Simulation summary

Compound  Space group  System  Functional  Remark  Result
Ga7AlAs8  F-43m  interstitial K, an ordered alloy  HSE06  -  distance from the K atom to its nearest neighbour, Ga (charge +1) 2.72 Å
β-Si3N4(0001) with 6.0 OH and 6.0 NH per nm²  -  band of the antisymmetric C-H stretch of CH3 bonded to N (the lower in wavenumber of 2 such; 9 modes per cell) at the reacting site after the step O-H* + Hf(NMe2)4 → O-Hf(NMe2)3* + HNMe2, 1.5 nm² cell  r2SCAN+rVV10  such values missed their lab check in r2SCAN+rVV10; the product may have lower forms  harmonic wavenumber (intensity-weighted mean) 3010 cm-1; anharmonic wavenumber (Morse estimate) 2879 cm-1; harmonic wavenumber with D in place of H 2229 cm-1